First-principles data

Formula & Symmetry & Functional & Bulk modulus B$_{0}$ [GPa] \\
\hline
AgMnZn & P4/nmm & GGA-PBEsol & 150 \\
AtBa$_{2}$N$_{2}$ & C2/c & PET-MAD-S 1.6 (machine-learned potential) & 32 \\